AlAu2BaGa [P2_1/m], (2+2) SL; r2SCAN; mass density 9.139 g cm⁻³; average nearest-neighbour interatomic distance 2.785 Å; cell length a 9.291 Å; b lattice parameter 4.635 Å; c lattice constant 10.60 Å; lattice angle β of the conventional cell 90.09 °
BaOSrTe [Pma2], (2+2) SL; HSE06; mass density 5.151 g cm⁻³; average nearest-neighbour interatomic distance 2.721 Å; cell length a 6.953 Å; b lattice parameter 9.799 Å; c lattice constant 6.975 Å; mean nearest-neighbour distance of Ba 2.565 Å
Hf2RhZr3 [R-3m]; r2SCAN; mass density 9.530 g cm⁻³; average nearest-neighbour interatomic distance 2.793 Å; cell length a 5.976 Å; c lattice constant 12.40 Å; mean bond length at the Zr site for 12-fold coordination 3.084 Å
As2AuBa4Cu [P4/nmm], (2+2) SL; HSE06; mass density 6.309 g cm⁻³; average nearest-neighbour interatomic distance 3.445 Å; cell length a 5.630 Å; c lattice constant 15.94 Å; mean bond length at the Au site for 8-fold coordination 3.452 Å; mean bond length at the Cu site for 8-fold coordination 3.445 Å
PtRh2Ti4 [R-3m]; r2SCAN; mass density 8.707 g cm⁻³; average nearest-neighbour interatomic distance 2.567 Å; cell length a 4.364 Å; c lattice constant 20.55 Å; mean bond length at the Ti site for 11-fold coordination 2.827 Å
Na2RhSbSe4 [P2_1/m], (2+2) SL; r2SCAN; mass density 5.209 g cm⁻³; average nearest-neighbour interatomic distance 2.674 Å; cell length a 8.294 Å; b lattice parameter 3.918 Å; c lattice constant 11.54 Å; lattice angle β of the conventional cell 94.16 °
Co3Mn [P4/mmm]; PBEsol; mass density 8.691 g cm⁻³; average nearest-neighbour interatomic distance 2.427 Å; cell length a 2.782 Å; c lattice constant 5.720 Å; mean bond length at the Co site for 8-fold coordination 2.428 Å
AsHfMn2P [Pmmn], (2+2) SL; r2SCAN; mass density 9.481 g cm⁻³; average nearest-neighbour interatomic distance 2.335 Å; cell length a 3.879 Å; b lattice parameter 9.100 Å; c lattice constant 7.825 Å; mean bond length at the P site for 5-fold coordination 2.226 Å
NaLiSc2S4 [P3m1], 3 + 3 superlattice; r2SCAN; mass density 2.669 g cm⁻³; average nearest-neighbour interatomic distance 2.632 Å; cell length a 3.715 Å; c lattice constant 38.74 Å; mean bond length at the Na site for 6-fold coordination 2.854 Å; mean bond length at the Li site for 6-fold coordination 2.718 Å
IrMoPt5W [Amm2], (1+1) SL; r2SCAN; mass density 19.79 g cm⁻³; average nearest-neighbour interatomic distance 2.702 Å; cell length a 4.591 Å; b lattice parameter 5.500 Å; c lattice constant 9.621 Å; mean bond length at the Mo site for 12-fold coordination 2.769 Å
La2VWN4 [P4/mmm], 1 + 1 superlattice; r2SCAN; mass density 8.424 g cm⁻³; average nearest-neighbour interatomic distance 2.151 Å; cell length a 5.640 Å; c lattice constant 3.523 Å; mean bond length at the W site for 4-fold coordination 2.014 Å; mean bond length at the V site for 4-fold coordination 1.975 Å
ordered VSi0.5Ge0.5O2 [R-3m], (1+1) SL; r2SCAN; mass density 5.251 g cm⁻³; average nearest-neighbour interatomic distance 1.929 Å; cell length a 2.769 Å; c lattice constant 38.08 Å; mean bond length at the Ge site for 2-fold coordination 2.160 Å; mean bond length at the Si site for 2-fold coordination 1.796 Å
Sc4Os3Ru3Co2 [R-3m], 1 + 1 superlattice; r2SCAN; mass density 10.33 g cm⁻³; average nearest-neighbour interatomic distance 2.681 Å; cell length a 5.139 Å; c lattice constant 24.70 Å; mean bond length at the Ru site for 6-fold coordination 2.555 Å; mean bond length at the Os site for 6-fold coordination 2.562 Å
In2SeSH2 [P1], 1 + 1 superlattice; HSE06+D3; mass density 3.962 g cm⁻³; average nearest-neighbour interatomic distance 1.967 Å; cell length a 3.944 Å; b lattice parameter 3.945 Å; c lattice constant 10.66 Å; mean bond length at the S site for 3-fold coordination 2.535 Å
Ti3Ag [Pm-3n]; r2SCAN; mass density 6.227 g cm⁻³; average nearest-neighbour interatomic distance 2.635 Å; cell length a 5.119 Å; mean bond length at the Ag site for 12-fold coordination 2.861 Å
ordered Cd0.5Hg0.5Se0.5S0.5 [R-3m], (4+4) SL; r2SCAN; mass density 7.991 g cm⁻³; average nearest-neighbour interatomic distance 2.785 Å; cell length a 3.959 Å; c lattice constant 77.91 Å; mean bond length at the Se site for 6-fold coordination 2.844 Å; mean bond length at the S site for 6-fold coordination 2.764 Å
Ga2Y [C2/m]; r2SCAN; mass density 5.900 g cm⁻³; average nearest-neighbour interatomic distance 2.683 Å; cell length a 10.83 Å; b lattice parameter 4.232 Å; c lattice constant 6.015 Å; lattice angle β of the conventional cell 111.2 °
ordered PbCd0.5Hg0.5S1.5Se0.5 [R3m], (2+2) SL; HSE06; mass density 7.776 g cm⁻³; average nearest-neighbour interatomic distance 2.835 Å; cell length a 4.095 Å; c lattice constant 79.62 Å; mean bond length at the Cd site for 6-fold coordination 2.796 Å; mean bond length at the Hg site for 6-fold coordination 2.813 Å
FeGe2La2Ru [P-4m2], (1+1) SL; r2SCAN; mass density 7.482 g cm⁻³; average nearest-neighbour interatomic distance 2.660 Å; cell length a 4.275 Å; c lattice constant 7.042 Å; mean bond length at the Ru site for 4-fold coordination 2.474 Å; mean bond length at the Fe site for 4-fold coordination 2.474 Å
InNb2O8Sc [P2_1], (2+2) SL; HSE06; mass density 5.531 g cm⁻³; average nearest-neighbour interatomic distance 1.972 Å; cell length a 5.786 Å; b lattice parameter 4.755 Å; c lattice constant 10.34 Å; lattice angle β of the conventional cell 90.04 °
AgAuLa2O4 [P2], (2+2) SL; HSE06; mass density 7.344 g cm⁻³; average nearest-neighbour interatomic distance 2.225 Å; cell length a 3.862 Å; b lattice parameter 8.514 Å; c lattice constant 8.896 Å; lattice angle β of the conventional cell 91.75 °
ordered Hf0.5Zr0.5NiCuAl [P3m1], (1+1) SL; r2SCAN; mass density 8.001 g cm⁻³; average nearest-neighbour interatomic distance 2.507 Å; cell length a 4.128 Å; c lattice constant 7.991 Å; mean bond length at the Zr site for 14-fold coordination 2.894 Å; mean bond length at the Hf site for 14-fold coordination 2.872 Å
Ba2BiH2Mg2Sb [P4mm], (1+1) SL; HSE06; mass density 5.226 g cm⁻³; average nearest-neighbour interatomic distance 2.795 Å; cell length a 4.675 Å; c lattice constant 9.537 Å; mean bond length at the Bi site for 4-fold coordination 2.946 Å; mean bond length at the Sb site for 4-fold coordination 2.902 Å
TiNi2Ge2 [I4/mmm]; r2SCAN; mass density 7.428 g cm⁻³; average nearest-neighbour interatomic distance 2.411 Å; cell length a 3.680 Å; c lattice constant 10.25 Å; mean bond length at the Ge site for 5-fold coordination 2.313 Å